At the DD-RSH-CAM, as a correction to r2SCAN level, the (01-12) face of BaBON in No. 167 (remark: about 1.4 eV more on a face of like energy; the crystal distorts in a learned potential) shows a DD-RSH-CAM electron affinity of -1.32 eV and an E_vac − E_VBM (DD-RSH-CAM, lowest-energy surface) of 3.87 eV. According to DD-RSH-CAM, as a correction to r2SCAN, the (110) face of ZnGa2GeN4 in No. 121 has a DD-RSH-CAM electron affinity of 3.50 eV and an E_vac − E_VBM (DD-RSH-CAM, lowest-energy surface) of 6.94 eV.